We ran r2SCAN meta-GGA on triclinic Bi₈CoSi₇O₂₈ (No. 1) (remark: the magnetic order is undecided) and found that its largest atom-resolved magnetic moment is 2.95 Bohr magnetons, its magnetic polarization J is 0.09 T and its energy by which FM order is favored over the best competing order is 0.0 meV per magnetic atom.

We ran r2SCAN meta-GGA on rhombohedral MnGe₂Se₄ (No. 166) and found that its magnetization M is 0.00 Bohr magnetons per atom.

When monoclinic RbYMnWO₆ (No. 4) is calculated with r2SCAN+U, the magnetization M is 0.00 Bohr magnetons per atom.

When OsSi7O16 (C2) is calculated with r2SCAN meta-GGA, the largest atom-resolved magnetic moment is 0.90 Bohr magnetons and the magnetic polarization J is 0.06 T.

When PbMgI4 (P2/m) is calculated with r2SCAN+rVV10, the atomic volume is 38.5 Å3/atom.

When the (130) facet of orthorhombic YNiAl₂ (No. 63) (no spin) is calculated with DFT (PBEsol), the workfunction is 3.73 eV.

When the (011) facet of orthorhombic Ti₃ZnN (No. 63) is calculated with r2SCAN meta-GGA, the workfunction is 3.81 eV.

We ran DFT-LDA on orthorhombic Ir₂Si (No. 62) and found that its ρ is 17.38 g cm⁻³, its energy relative to competing phases is 37 meV atom⁻¹ and its density of states at the Fermi level is 0.48 per eV per atom. Experimentally, it has a density of 17.066 g/cm³ (X-ray).

We ran r2SCAN meta-GGA on the (021) facet of triclinic SrLa₈Sc₇O₂₄ (No. 2) and found that its VBM depth below vacuum is 5.67 eV.

We ran the study of adsorption in HSE06 (starting from r2SCAN's structures) on the (001) facet of tetragonal La₃Nb₂N₆ (No. 139) and found that its ΔE_Cl* (HSE06) is -2.62 eV.

When the (010) facet of monoclinic CuZn₂GaS₄ (No. 8) is calculated with r2SCAN meta-GGA, the γ_surf is 0.49 J m⁻².

When the Ga interstitial (Gaᵢ) in cubic In₄GeS₄ (No. 205) is calculated with a hydrogen-like model (on r2SCAN's band mass) (remark: a hydrogen-like estimate), the donor energy level below the bottom of the conduction band is 0.02 eV.

When trigonal Pb₂GeTeSe₂ (No. 156) is calculated with HSE06 hybrid DFT, the theoretical direct band gap is 0.88 eV.

When the (100) facet of orthorhombic HgCd₂SeS₂ (No. 36) is calculated with r2SCAN+rVV10, the γ_surf is 0.39 J m⁻².

We ran r2SCAN meta-GGA on cubic PoO₂ (No. 225) and found that its formation energy per atom is -1.02 eV atom⁻¹. Experimentally, it has a formation enthalpy of -60 kcal/mol (298 K).

We ran HSE06 hybrid DFT on trigonal InGeTe₃ (No. 162) and found that its theoretical VBM–CBM gap is 1.05 eV.

We ran r2SCAN meta-GGA on interstitial N in Zr3C2N (P-3m1) and found that its relaxation volume of one N interstitial is 9.5 Å3 and its total magnetic moment of the cell with one extra N atom relative to the pristine cell is 0.00 Bohr magnetons.

When orthorhombic Sm₃ThAs₄ (No. 65) is calculated with r2SCAN+rVV10, the ρ is 7.79 g cm⁻³, the energy relative to competing phases is 0 meV atom⁻¹ and the density of states at the Fermi level is 0.23 per eV per atom.

When Bi4MgTe7 (P-3m1) is calculated with HSE06+D3, the atomic volume is 31.1 Å3/atom.

When Zr15ReO32 (P1) is calculated with r2SCAN meta-GGA, the ρ is 6.06 g cm⁻³, the energy relative to competing phases is 30 meV atom⁻¹ and the cohesive energy per atom is 7.41 eV atom⁻¹.

We ran rev-vdW-DF2 on monoclinic SrGa₈Ge₃Br₃₂ (No. 12) and found that its formation energy per atom is -0.83 eV atom⁻¹.

When triclinic Tl₇AgSn₈P₈S₃₂ (No. 1) is calculated with HSEsol, the atomic volume is 24.4 Å3/atom.

When tetragonal Mg₃Ag₇In₂ (No. 139) is calculated with r2SCAN meta-GGA, the shear modulus μ is 23 GPa and the modulus of elasticity is 62 GPa.

We ran RPBE on Th5PSe4 (C2/m) and found that its energy of adsorption of NH₂ (GGA-RPBE) is -0.98 eV.

We ran r2SCAN meta-GGA on the (331) facet of elpasolite Cs₂LiLuCl₆ and found that its γ_surf is 0.25 J m⁻².

When fluorite-type CoSi₂ is calculated with DFT (PBEsol), the magnetization M is 0.00 Bohr magnetons per atom.

We ran r2SCAN+rVV10 on monoclinic GaSn₃Bi (No. 11) and found that its atomic volume is 27.1 Å3/atom.

We ran r2SCAN meta-GGA on the (211) facet of orthorhombic HoNbB₄ (No. 55) (remark: on (211), N next to Nb, H to B and Nb) and found that its activation barrier Ea for NH₃(ads) dissociation calculated with the r2SCAN functional is 0.68 eV and its r²SCAN transition state energy for dissociative chemisorption of NH₃ is -0.56 eV.

When monoclinic Cs₂SiSe₄ (No. 12) is calculated with r2SCAN meta-GGA, the shear modulus μ is 7 GPa and the modulus of elasticity is 18 GPa.

We ran HSE06, as a correction to r2SCAN on the (101̄) facet of triclinic La₂B₄O₉ (No. 2) (remark: about 1.4 eV less on a face of like energy) and found that its E_vac − EC (HSE06) is 1.08 eV and its IP (HSE06) is 7.98 eV.

We ran r2SCAN meta-GGA on famatinite Cu3SbS4 (I-42m) and found that its ρ is 4.72 g cm⁻³, its energy relative to competing phases is 15 meV atom⁻¹, its cohesive energy per atom is 3.57 eV atom⁻¹ and its density of states at the Fermi level is 0.12 per eV per atom. As measured, it has a density of 4.687 g/cm³ (famatinite, 298 K, mineral, pycnometric).

We ran r2SCAN meta-GGA on orthorhombic CaSn₂O₅ (No. 63) and found that its Wulff shape elongation is 1.04, its particle flatness (Wulff model) is 1.5, its fractional area of the dominant set of symmetry-equivalent faces on the Wulff polyhedron is 51 %, its average surface energy of the equilibrium crystal shape is 0.93 J m⁻², its nanoparticle formation energy (size 5 nm) is -2.053 eV atom⁻¹ and its sphericity of the Wulff shape is 0.869.